Rb2TlInO4 [P2/m, no. 10], -2% biaxial strain in the (010) plane
functional: r2SCAN
remark: without LO-TO splitting
top optical phonon: 478 cm⁻¹

ZrAu5P [P4/mmm, no. 123]
functional: HSE06
remark: without LO-TO splitting
top optical phonon: 184 cm⁻¹

Ga3AlP3As [Amm2, no. 38]
functional: PBEsol
remark: without LO-TO splitting
top optical phonon: 433 cm⁻¹

Bi3AsS6 [R3m, no. 160]
functional: rVV10
remark: without LO-TO splitting
top optical phonon: 265 cm⁻¹

tribarium silicate [P-43m, no. 215]
functional: PBEsol
remark: without LO-TO splitting
top optical phonon: 841 cm⁻¹

MgInGaTe2S2 [P1]
functional: PET-MAD-S 1.6 (machine-learned potential)
remark: without LO-TO splitting
top optical phonon: 337 cm⁻¹

ScCo4Zn [F-43m, no. 216]
functional: PET-OMat-S (machine-learned potential)
remark: without LO-TO splitting
top optical phonon: 344 cm⁻¹

Ga3Al3P2Sb4 [P3m1]
functional: MACE-MPA-0 (machine-learned potential)
remark: without LO-TO splitting
top optical phonon: 397 cm⁻¹

TiMo5RuAg [Pmm2]
functional: PET-MAD-S 1.6 (machine-learned potential)
remark: without LO-TO splitting
top optical phonon: 300 cm⁻¹

LiTiRhSi [F-43m, no. 216]
functional: PBEsol
remark: without LO-TO splitting
top optical phonon: 472 cm⁻¹

K3TaSeTe3 [R3m, no. 160]
functional: HSE06
remark: without LO-TO splitting
top optical phonon: 286 cm⁻¹

BaSrGa2Sn2 [P4mm]
functional: PBEsol
remark: without LO-TO splitting
top optical phonon: 143 cm⁻¹

Ir2MgAl [P4/mmm]
functional: HSE06
remark: without LO-TO splitting
top optical phonon: 394 cm⁻¹

Ga2SbN2As [P3m1, no. 156]
functional: SOGGA
remark: without LO-TO splitting
top optical phonon: 572 cm⁻¹

cadmium selenide [P42/mnm, no. 136], +1.2% shear strain between [110] and [001]
functional: HSE06
remark: without LO-TO splitting
top optical phonon: 190 cm⁻¹

MoFe3Si2 [P4/mmm], +1.6% uniaxial strain along [001]
functional: HSE06
remark: without LO-TO splitting
top optical phonon: 465 cm⁻¹